First-principles data

We ran DFT (r2SCAN) on Sr2Cu3Au (Fmmm) and found that its Sr-4d N(EF) per eV per Sr atom is 0.37, its Cu-3d N(EF) per eV per Cu atom is 0.055 and its Au-5d N(EF) per eV per Au atom is 0.045.
We ran DFT (r2SCAN) on Gd4PdCd (F-43m) and found that its Gd-5d N(EF) per eV per Gd atom is 0.82, its Gd-4f N(EF) per eV per Gd atom is 0.042, its Pd-4d N(EF) per eV per Pd atom is 0.13 and its Cd-4d N(EF) per eV per Cd atom is 0.014.
When Ca3AgAl3Sn2 (P-62m) is calculated with DFT (r2SCAN), the Ca-3d N(EF) per eV per Ca atom is 0.16, the Ag-4d N(EF) per eV per Ag atom is 0.065, the Al-3p N(EF) per eV per Al atom is 0.20, the Sn-5s N(EF) per eV per Sn atom is 0.038 and the Sn-5p N(EF) per eV per Sn atom is 0.20.
When TlBa6Te2I3 (C2/m) is calculated with r2SCAN+rVV10, the Tl-6s N(EF) per eV per Tl atom is 0.00, the Tl-6p N(EF) per eV per Tl atom is 1.63, the Ba-5d N(EF) per eV per Ba atom is 0.36, the Te-5s N(EF) per eV per Te atom is 0.002, the Te-5p N(EF) per eV per Te atom is 0.037 and the I-5p N(EF) per eV per I atom is 0.029.